Calculated properties

Within r2SCAN+rVV10, the reaction Hf-O + H2O → Hf-OH + H-O of one molecule with one Hf-O bond in amorphous-phase HfSiO4 (in the product formed at one 2.1 Å bond chosen for its low-lying saddle point, between the attacked Hf (bonded to 5 O) and the leaving O (bonded to 3 Hf, at 97° and 108° to the bond)) (remark: a learned potential made the glass; the attacked bond doesn't fully break) is found to have an internuclear distance r between the attacked hafnium and the leaving oxygen of 2.60 angstrom, a Hf–O_mol distance at the attacked Hf of 1.98 angstrom, a distance between the attacking molecule's oxygen and the transferring hydrogen of 1.65 angstrom and a leaving O–transferred H separation of 1.00 angstrom. the gas-phase ion-pair formation e⁻ + BCl2(acac) → BCl2⁺ + acac⁻ + e⁻ (acac: acetylacetonato) was studied in r2SCAN-D4//ωB97X-D3(BJ) (remark: not checked against measurements), where its E_th (thermochemical, 0 K) equals 10.26 eV.